{"compound": "H at an interstitial site in amorphous In-Ga oxide (In:Ga = 1:2 at. ratio)", "system": "180-atom cell, configuration 2", "method": "HSE06 (relaxed in HSE06) + transition-state theory with r2SCAN prefactors", "remark": "a learned potential made the glass; the activation energy is too high, to judge by measurements", "Arrhenius activation energy of the defect diffusivity (q = +1, 100–400 °C) [eV]": 1.10, "base-10 logarithm of the diffusivity prefactor D_0 in cm²/s in the +1 charge state, 100–400 °C": -2.0}
{"compound": "H_i defect in amorphous In-Sn-Zn oxide, cation ratio In:Sn:Zn = 4:1:1", "system": "150-atom cell, configuration 6", "method": "DD-PBE0 + transition-state theory with r2SCAN prefactors", "remark": "a learned potential made the glass; the activation energy is too high, to judge by measurements on In-Ga-Zn oxides", "Arrhenius activation energy of the defect diffusivity (q = +1, 100–400 °C) [eV]": 1.40, "base-10 logarithm of the diffusivity prefactor D_0 in cm²/s in the +1 charge state, 100–400 °C": -1.2}
{"compound": "oxygen vacancy (V_O) in amorphous indium zinc oxide with In:Zn = 1:3", "system": "153-atom cell, configuration 1", "method": "r2SCAN + transition-state theory", "remark": "a learned potential made the glass; not checked against measurements; corrected for the glass's own relaxation", "Arrhenius activation energy of the defect diffusivity (q = +2, 100–400 °C) [eV]": 1.37, "base-10 logarithm of the diffusivity prefactor D_0 in cm²/s in the +2 charge state, 100–400 °C": -1.7}
{"compound": "H_i defect in amorphous In-Ga-Zn oxide, cation ratio In:Ga:Zn = 5:1:3", "system": "168-atom cell, configuration 4", "method": "HSE06 (relaxed in HSE06) + transition-state theory with r2SCAN prefactors", "remark": "a learned potential made the glass; the activation energy is too high, to judge by measurements", "Arrhenius activation energy of the defect diffusivity (q = +1, 100–400 °C) [eV]": 1.02, "base-10 logarithm of the diffusivity prefactor D_0 in cm²/s in the +1 charge state, 100–400 °C": -3.2}
{"compound": "interstitial H in amorphous In-Al-Zn oxide (In:Al:Zn = 3:1:2)", "system": "154-atom sample no. 3", "method": "HSE06 + transition-state theory with r2SCAN prefactors", "remark": "a learned potential made the glass; the activation energy is too high, to judge by measurements on In-Ga-Zn oxides", "Arrhenius activation energy of the defect diffusivity (q = +1, 100–400 °C) [eV]": 1.44, "base-10 logarithm of the diffusivity prefactor D_0 in cm²/s in the +1 charge state, 100–400 °C": -0.8}
{"compound": "H at an interstitial site in amorphous In-Ga oxide (In:Ga = 2:1 at. ratio)", "system": "180-atom cell, configuration 4", "method": "DD-PBE0 + transition-state theory with r2SCAN prefactors", "remark": "a learned potential made the glass; the activation energy is too high, to judge by measurements", "Arrhenius activation energy of the defect diffusivity (q = +1, 100–400 °C) [eV]": 1.09, "base-10 logarithm of the diffusivity prefactor D_0 in cm²/s in the +1 charge state, 100–400 °C": -2.5}
{"compound": "H_i defect in amorphous In-Ga-Mg oxide, cation ratio In:Ga:Mg = 1:1:1", "system": "154-atom cell, configuration 5", "method": "HISS + transition-state theory with r2SCAN prefactors", "remark": "a learned potential made the glass; the activation energy is too high, to judge by measurements on In-Ga-Zn oxides", "Arrhenius activation energy of the defect diffusivity (q = +1, 100–400 °C) [eV]": 2.05, "base-10 logarithm of the diffusivity prefactor D_0 in cm²/s in the +1 charge state, 100–400 °C": 0.1}
{"compound": "H_i defect in amorphous In-Si-Zn oxide, cation ratio In:Si:Zn = 3:1:2", "system": "145-atom cell, configuration 2", "method": "HISS + transition-state theory with r2SCAN prefactors", "remark": "a learned potential made the glass; the activation energy is too high, to judge by measurements on In-Ga-Zn oxides", "Arrhenius activation energy of the defect diffusivity (q = +1, 100–400 °C) [eV]": 1.50, "base-10 logarithm of the diffusivity prefactor D_0 in cm²/s in the +1 charge state, 100–400 °C": -0.9}